DFT results

r²SCAN gives platinum–aluminum divacancy in Pt2Al3 (P-3m1) (remark: this method missed its lab check on diffusion in compounds; a lower path may exist) a migration barrier in the basal plane of 1.74 eV, a Q⊥c (formation plus migration), stoichiometric crystal at 300 °C of 4.57 eV, a migration barrier along c of 2.45 eV and an Ea of diffusion along [001], formation energy included, stoichiometric material at 300 °C of 5.27 eV. r²SCAN gives cobalt hopping between interstitial positions in WSi2 (I4/mmm) (remark: not checked against measurements) an activation energy for migration in the [001] direction of 4.04 eV and an Em (3D), upper bound of 4.07 eV. r²SCAN gives lithium hopping between interstitial positions in MoSi2 (I4/mmm) (remark: not checked against measurements) an Em in the (001) plane of 2.00 eV and a migration barrier in all three dimensions of 3.12 eV. PBEsol on r2SCAN geometries predicts that Mn migration by the vacancy mechanism in NiAl (Pm-3m) (on Al's site, paired with a vacancy of Al) (remark: not checked against measurements; activation energies built on it missed their lab check) has a migration barrier in all three dimensions of 2.28 eV and an E_saddle,max (solute hops) − E_min (solute–vacancy pair) of 2.28 eV.